Task: estimate the DFT-r2SCAN result for Ni₄ZnAl₅ (P4/mmm).
Answer: formation energy from the elements -0.52 eV atom⁻¹

Task: estimate the r2SCAN+rVV10 result for Sr₂Pd₂Sb₃ (Cmcm).
Answer: DOS(E_F) 0.31 per eV per atom

Q: What does DFT-r2SCAN give for Rh₅Sn (Cmmm)?
A: The shear modulus is 102 GPa, the Young's modulus E is 268 GPa, the Poisson ratio is 0.31, the theoretical density is 12 g cm⁻³, the bulk modulus (K) is 240 GPa and the A^U is 0.37.

Q: What does DFT-r2SCAN give for La2MnRh3Sb4 (P-4m2)?
A: The DOS(E_F) is 0.43 per eV per atom.

Q: What does DFT-r2SCAN give for La₂Mg₁₆In (R3m)?
A: The volume per atom is 24.6 Å³ per atom.

Q: What does DFT-r2SCAN give for Li₂CaTa₂O₇ (Pnma)?
A: The principal component of the electric field gradient at the lithium site is -0.127 ×10²¹ V/m², the electric field gradient asymmetry η at the lithium nucleus is 0.51, the magnitude of the Li quadrupole coupling constant is 0.122 MHz, the maximum lithium nuclear quadrupole resonance (NQR) frequency is 0.064 MHz, the principal component of the electric field gradient at the calcium site is -1.86 ×10²¹ V/m² and the electric field gradient asymmetry η at the calcium nucleus is 0.30.

Task: estimate the r2SCAN+rVV10 result for Cs₃NaU₂Se₆ (C2/m).
Answer: local magnetic moment on U 2.05 Bohr magnetons

Task: estimate the DFT-r2SCAN result for Cm₂MoN₄ (Fddd).
Answer: principal component of the electric field gradient at the molybdenum site -10.9 ×10²¹ V/m², electric field gradient asymmetry η at the molybdenum nucleus 0.89, magnitude of the Mo quadrupole coupling constant 5.78 MHz, maximum molybdenum nuclear quadrupole resonance (NQR) frequency 1.56 MHz, principal component of the electric field gradient at the nitrogen site -1.84 ×10²¹ V/m² and electric field gradient asymmetry η at the nitrogen nucleus 0.94

Task: estimate the DFT-r2SCAN result for Mg₃Pd₂Cu (Cmmm).
Answer: formation energy from the elements -0.50 eV atom⁻¹

Task: estimate the DFT-r2SCAN result for K₃IrO₄ (I4/mmm).
Answer: average net Bader charge per K atom 0.85 e, average net Bader charge per Ir atom 1.62 e and average net Bader charge per O atom -1.04 e

Task: estimate the DFT-r2SCAN result for MoCrCo (Imma).
Answer: mean local plus induced spin moment per Cr atom 0.51 Bohr magnetons and mean local plus induced spin moment per Co atom 1.31 Bohr magnetons

Task: estimate the DFT-r2SCAN result for MnCo₄Zn₂ (Cmmm).
Answer: principal component of the electric field gradient at the manganese site 0.37 ×10²¹ V/m², electric field gradient asymmetry η at the manganese nucleus 0.12, magnitude of the Mn quadrupole coupling constant 2.98 MHz, maximum manganese nuclear quadrupole resonance (NQR) frequency 0.891 MHz, principal component of the electric field gradient at the zinc site 1.78 ×10²¹ V/m² and electric field gradient asymmetry η at the zinc nucleus 0.20

Task: estimate the DFT-r2SCAN result for ZnGaPS (R3m).
Answer: 3d orbital population per Zn atom (occupied states) 10, normalized first moment of the occupied Zn 3d projected density of states about the VBM -6.71 eV, 4s orbital population per Ga atom (occupied states) 1.0, normalized first moment of the occupied Ga 4s projected density of states about the VBM -7.23 eV, 4p orbital population per Ga atom (occupied states) 1.8 and 3p orbital population per P atom (occupied states) 4.0

Q: What does DFT-r2SCAN give for Np-237 Moessbauer spectrometry of Tl₂YNpCl₈ (P2/m)?
A: The Np isomer shift relative to NpAl₂ is 31 mm/s.

Task: estimate the DFT-r2SCAN result for Ca₂Mn₂C₃ (C2/m).
Answer: magnetic moment per atom 0.00 μB per atom

Task: estimate the DFT-r2SCAN result for Ca3Pd3Zn2 (Cmcm).
Answer: volume per atom 21.1 Å³ per atom

Task: estimate the r2SCAN shifted to the HSE06 gap result for AlPS₄ (I-4).
Answer: real part of the refractive index at 589 nm with the electric field perpendicular to c 2.32 and refractive index along the c axis at 589 nm 2.27

Task: estimate the r2SCAN+U result for NaTlWF₆ (P-31c).
Answer: calculated bandgap 2.19 eV

Task: estimate the r2SCAN+rVV10 result for KCeCl₅ (C2/c).
Answer: principal component of the electric field gradient at the potassium site -0.99 ×10²¹ V/m², electric field gradient asymmetry η at the potassium nucleus 0.62, magnitude of the K quadrupole coupling constant 1.45 MHz, maximum potassium nuclear quadrupole resonance (NQR) frequency 0.770 MHz, principal component of the electric field gradient at the cerium site 17.5 ×10²¹ V/m² and electric field gradient asymmetry η at the cerium nucleus 0.33

Task: estimate the r2SCAN+U result for Cs₃PuF₇ (Cm).
Answer: calculated direct gap E_g^dir 2.44 eV and calculated SOC-corrected band gap 2.29 eV

Task: estimate the DFT-r2SCAN result for WRhPt6 (I4/mmm).
Answer: ε″ (interband, 0.5 eV) 142, ε″ (interband, 0.75 eV) 105, ε″ (interband, 1 eV) 79, ε″ (interband, 1.25 eV) 60, ε″ (interband, 1.5 eV) 54 and ε″ (interband, 2 eV) 33

Task: estimate the DFT-r2SCAN result for CrZn₁₂ (I4/mmm).
Answer: hyperbolic bandwidth 0.00 eV and mean imaginary dielectric constant ε₂ due to interband transitions at wavelengths of 800 to 2500 nm 60

Q: What does r2SCAN+rVV10 give for Cs₄CuAgAs₂ (C2/m)?
A: The 5p orbital population per Cs atom (occupied states) is 5.9, the normalized first moment of the occupied Cs 5p projected density of states about the VBM is -9.92 eV, the 3d orbital population per Cu atom (occupied states) is 9.8, the normalized first moment of the occupied Cu 3d projected density of states about the VBM is -1.98 eV, the 4d orbital population per Ag atom (occupied states) is 9.8 and the normalized first moment of the occupied Ag 4d projected density of states about the VBM is -4.30 eV.

Task: estimate the DFT-r2SCAN result for SrHgO2 (R-3m).
Answer: bulk modulus K 63 GPa